Calculated properties

formula	case	method	remark	result
Al<sub>2</sub>SiO<sub>5</sub> (amorphous)	reaction Al-O + H2 → Al-H + H-O of one molecule with one Al-O bond, single representative site, r(Al–O) = 1.87 Å, 5 O on the attacked Al, 4 Al on the leaving O, angles to the bond 84°/123°/138°	r2SCAN+rVV10	this method missed its lab check on reaction energies; a learned potential made the glass; other bonds change too; the search is unsure in glasses with a metal	change in Gibbs free energy on reaction at 1 bar per gaseous species and 25 °C 2.81 eV; change in Gibbs free energy on reaction at 1 bar per gaseous species and 400 °C 3.32 eV; change in Gibbs free energy on reaction at 1 bar per gaseous species and 900 °C 4.02 eV
amorphous SiBCN with 8% H (modelled as Si28B24N54C8H10)	reaction B-C + HBr → B-Br + H-C of one molecule with one B-C bond, at one 1.72 Å bond picked for a low transition state, with the attacked B bonded to 1 N and 2 C, and the leaving C to 4 B at angles of 87°, 109° and 119° to the bond	r2SCAN+rVV10	this method missed its lab check on reaction energies; the glass is a bond-switching model; this glass's gap and easiest reactions may be those of defects; the molecule splits at another bond first	change in Gibbs free energy on reaction at 1 bar per gaseous species and 25 °C -0.35 eV; change in Gibbs free energy on reaction at 1 bar per gaseous species and 400 °C 0.28 eV; change in Gibbs free energy on reaction at 1 bar per gaseous species and 900 °C 1.08 eV
GeSe<sub>2</sub> (amorphous)	reaction Ge-Se + H2S → Ge-SH + H-Se of one molecule with one Ge-Se bond, for cleavage of one 2.44 Å bond selected for a low transition-state energy, where the attacked Ge has 2 Se neighbors and the departing Se has 2 Ge neighbors, with an Ge–Se–Ge angle of 94°	r2SCAN+rVV10	this method missed its lab check on reaction energies; a learned potential made the glass; the attacked bond doesn't fully break	change in Gibbs free energy on reaction at 1 bar per gaseous species and 25 °C 0.71 eV; change in Gibbs free energy on reaction at 1 bar per gaseous species and 400 °C 1.29 eV; change in Gibbs free energy on reaction at 1 bar per gaseous species and 900 °C 1.99 eV
borophosphosilicate glass with three B and two P to 14 Si (modelled as Si28B6P4O75)	reaction P-O + CH3OH → P-OCH3 + H-O of one molecule with one P-O bond, at one 1.57 Å bond picked as typical, with the attacked P bonded to 4 O, and the leaving O to 1 P and 1 Si at an angle of 123° to the bond	r2SCAN+rVV10	this method missed its lab check on reaction energies; the glass is a bond-switching model	change in Gibbs free energy on reaction at 1 bar per gaseous species and 25 °C 0.56 eV; change in Gibbs free energy on reaction at 1 bar per gaseous species and 400 °C 1.26 eV; change in Gibbs free energy on reaction at 1 bar per gaseous species and 900 °C 2.14 eV
Si<sub>27</sub>C<sub>18</sub>O<sub>45</sub>H<sub>54</sub> model of porous organosilicate glass (SiCOH) with two methyls for every three silicon atoms	reaction Si-CH3 + CH3OH → Si-OCH3 + CH4 of one molecule with one Si-CH3 bond, one representative site, d(Si–C) = 1.84 Å, attacked Si bound to 3 O + 1 C, leaving C to 3 H + 1 Si, ∠Si–C–X = 111°, 111°, 111°	r2SCAN+rVV10	this method missed its lab check on reaction energies; the glass is a bond-switching model	ΔG of reaction with the byproduct outgassed at 25 °C, 1 bar per gas -1.12 eV; ΔG of reaction with the byproduct outgassed at 400 °C, 1 bar per gas -1.00 eV; ΔG of reaction with the byproduct outgassed at 900 °C, 1 bar per gas -0.83 eV
phosphosilicate glass with one P to eight Si (modelled as Si32P4O74)	reaction P-O + HBr → P-Br + H-O of one molecule with one P-O bond, at one 1.58 Å bond picked for a low transition state and for a low product, with the attacked P bonded to 4 O, and the leaving O to 1 P and 1 Si at an angle of 143° to the bond	r2SCAN+rVV10	this method missed its lab check on reaction energies; the glass is a bond-switching model	change in Gibbs free energy on reaction at 1 bar per gaseous species and 25 °C 0.46 eV; change in Gibbs free energy on reaction at 1 bar per gaseous species and 400 °C 1.03 eV; change in Gibbs free energy on reaction at 1 bar per gaseous species and 900 °C 1.76 eV
a-SiOCN containing 11 at.% H (Si<sub>40</sub>O<sub>40</sub>N<sub>18</sub>C<sub>10</sub>H<sub>14</sub> cell)	reaction Si-C + CH3OH → Si-OCH3 + H-C of one molecule with one Si-C bond, one representative bond, r = 1.86 Å, attacked atom Si (neighbors O ×2, N ×1, C ×1), leaving atom C (neighbors H ×2, Si ×2, angles to the bond 109°/110°/112°)	r2SCAN+rVV10	this method missed its lab check on reaction energies; the glass is a bond-switching model; other bonds change too	change in Gibbs free energy on reaction at 1 bar per gaseous species and 25 °C 2.04 eV; change in Gibbs free energy on reaction at 1 bar per gaseous species and 400 °C 2.78 eV; change in Gibbs free energy on reaction at 1 bar per gaseous species and 900 °C 3.73 eV
amorphous Nb2O5	reaction Nb-O + HBr → Nb-Br + H-O of one molecule with one Nb-O bond, at one 2.15 Å bond picked for a low product, with the attacked Nb bonded to 6 O, and the leaving O to 3 Nb at angles of 100° and 103° to the bond	r2SCAN+rVV10	this method missed its lab check on reaction energies; a learned potential made the glass; other bonds change too; the search is unsure in glasses with a metal; the molecule splits at another bond first; the attacked bond doesn't fully break	change in Gibbs free energy on reaction at 1 bar per gaseous species and 25 °C -0.19 eV; change in Gibbs free energy on reaction at 1 bar per gaseous species and 400 °C 0.42 eV; change in Gibbs free energy on reaction at 1 bar per gaseous species and 900 °C 1.21 eV